Calculated properties

Crystal	Symmetry	System	Method	Remark	Result
monoclinic HfO2	-	Rh_i, most stable geometry for each charge state	r²SCAN	not checked against measurements	trace of the relaxation volume tensor for q = -1, EF at the VBM 10.2 Å³; relaxation volume at charge -1, Fermi level at the bottom of the conduction band 9.3 Å³; sensitivity of the defect formation energy to biaxial tensile strain in the (001) plane, charge state -1, electron chemical potential at the VBM -220 meV/%; first derivative of the defect formation energy with respect to tensile strain, [100] uniaxial stress, q = -1, Fermi level pinned at the top of the valence band -84 meV/%
4H-SiC	P63mc	N on C's site next to Sc on Si's site, in its lowest form at each charge	DD-r²SCAN	not checked against measurements	relaxation volume ΔV_rel of the 0 charge state 6.4 Å³; formation energy sensitivity to equibiaxial tensile strain in the (001) plane for the defect with charge 0, ∂E_form/∂ε -239 meV/%; rate of change of the formation energy with uniaxial-stress tensile strain along [100], q = 0, lowest value over orientations -111 meV/%; highest slope of formation energy vs. tensile strain among defect orientations, uniaxial stress along [100], charge 0 -63 meV/%
theta-Al2O3	-	Hf_Al–Hf_Al complex, most stable geometry for each charge state	DD-r²SCAN	not checked against measurements	trace of the relaxation volume tensor for q = +1, EF at the VBM 22.3 Å³; relaxation volume at charge +1, Fermi level at the bottom of the conduction band 29.5 Å³